At the PBEsol ΔSCF on r2SCAN+rVV10 geometries level, an O atom (bonded to C, and to Hf of the surface; one of 2 alike) of intact adsorbed CO2 on hydroxylated m-HfO2(-111) slab with 2.3 singly coordinated and 2.3 bridge-bonded OH groups per nm² of surface (adsorption density 0.76 nm⁻²) (remark: not checked against measurements; at best metastable, as a reacted form is lower) shows a core-level O 1s binding-energy shift (relative to O bonded to C in gaseous CO2) of -4.42 eV. According to PBEsol ΔSCF on r2SCAN geometries, Mg substituting for Zn adjacent to a Ga antisite on the Zn site in IGZO [No. 10] (Ga and Zn ordered in rows, charge +1, atom: O with 3 Ga at 1.86 to 2.37 Å and 1 Mg at 1.99 Å, 1.9 Å from the defect) (remark: such values missed their lab check) has a core-level O 1s binding-energy shift (relative to the same site in the perfect crystal) of 0.59 eV and a core-level O 1s binding-energy shift (relative to the mean over O's sites in the perfect crystal) of 0.68 eV.